## monoclinic PbMg<sub>3</sub>SrN<sub>4</sub> (Cm)
PET-OMat-S (machine-learned potential) results
formation energy: -0.42 eV/atom

## monoclinic CrBiBr<sub>6</sub> (C2)
HSE06 results
remark: doubtful: it includes the strain energy of another functional's geometry
formation energy: -0.98 eV/atom

## tetragonal Sr<sub>2</sub>Cs<sub>2</sub>PAs (P4mm)
LAK results
formation energy: -0.91 eV/atom

## tetragonal SnLu<sub>4</sub>SiS<sub>2</sub> (I-4m2)
SevenNet-0 (machine-learned potential) results
formation energy: -1.28 eV/atom

## Cs2AgAuS2 (P-6m2)
r2SCAN results
formation energy: -0.77 eV/atom

## trigonal Ca<sub>2</sub>SeF<sub>2</sub> (P-3m1)
RPA@r²SCAN results
formation energy: -3.36 eV/atom

## AgTlGeF6 (F-43m)
PBEsol results
formation energy: -2.01 eV/atom

## monoclinic Ti<sub>4</sub>PbO<sub>9</sub> (C2)
HSE06 results
formation energy: -2.88 eV/atom

## MnRh2Ga4 (P4/mmm)
SevenNet-l3i5 (machine-learned potential) results
formation energy: -0.47 eV/atom

## rhombohedral ZnCd<sub>7</sub>S<sub>7</sub>Se (R3m)
r2SCAN results
formation energy: -0.80 eV/atom

## triclinic Ga<sub>4</sub>Ag<sub>4</sub>S<sub>6</sub>TeSe (P1)
PBEsol results
formation energy: -0.46 eV/atom

## trigonal Cd<sub>2</sub>Au<sub>3</sub>PdCa<sub>2</sub> (P3m1)
MACE-MPA-0 (machine-learned potential) results
formation energy: -0.60 eV/atom

## AuCu2Al (F-43m)
PET-OMAD-S (machine-learned potential) results
formation energy: -0.23 eV/atom

## monoclinic Al<sub>6</sub>CuRu<sub>2</sub> (C2/m), C2/m-type ordering
optB88-vdW results
remark: doubtful: it includes the strain energy of another functional's geometry
formation energy: -0.29 eV/atom

## cubic TiCuCaH<sub>6</sub> (F-43m)
AM05 results
remark: doubtful: it includes the strain energy of another functional's geometry
formation energy: 0.03 eV/atom

## AuCu2Mg (I-4m2)
RPA@r²SCAN results
formation energy: -0.22 eV/atom

## orthorhombic GaSF (Amm2)
RPA@r²SCAN results
formation energy: -1.46 eV/atom

## trigonal VTa<sub>2</sub>Hf<sub>3</sub>N<sub>6</sub> (P3m1)
r2SCAN results
remark: doubtful
formation energy: -1.54 eV/atom

## tetragonal HgKPS<sub>4</sub> (I-4)
AM05 results
formation energy: -0.46 eV/atom

## Cs2LiFeCl6 (Fm-3m)
PBEsol results
remark: not the ground state
formation energy: -1.53 eV/atom

## rhombohedral AuRu<sub>3</sub>Y<sub>2</sub> (R-3m)
BEEF-vdW results
formation energy: -0.35 eV/atom

## tetragonal Al<sub>6</sub>CuPtCo (P4mm)
r2SCAN results
formation energy: -0.36 eV/atom

## AlSe2 (P63/mmc)
PBEsol+D3(BJ) results
remark: doubtful: it includes the strain energy of another functional's geometry
formation energy: -0.42 eV/atom

## Li2TeF6 (P-31c)
r²SCAN+D3(BJ) results
remark: doubtful: it includes the strain energy of another functional's geometry
formation energy: -2.58 eV/atom